First-principles data

r2SCAN meta-GGA gives the bound Ar–vacancy pair, with the vacancy on the C site, in Ti₂AlC (space group P6₃/mmc) (Ar next to 6 Ti) a Bader charge on Ar of -0.57 e and an argon atomic volume V from Bader partitioning of 14.6 Å^3.